| crystal | system | functional | remark | s-orbital spin population in the atom's PAW sphere [electrons] | α minus β p-electron population in the atom's PAW sphere [electrons] |
|---|---|---|---|---|---|
| amorphous InGaZnO4 of low density (4.75 g/cm³) | O atom (neighbours Ga at 1.87 Å (which has 4 O), In at 2.06 Å (3 O), In at 2.18 Å (5 O); 3.45 Å from the defect) at an O vacancy holding one H (charge 0; as H on metal; the missing O was bonded to 2 In and 1 Zn; nearest metals In at 1.6 Å, Zn at 2.4 Å, In at 2.4 Å, Ga at 3.0 Å and In at 3.7 Å) | HSE06 on r2SCAN geometries | a learned potential made the glass; it may ionize in a larger cell; this form is never the stable one in HSE06 | 0.006 | 0.043 |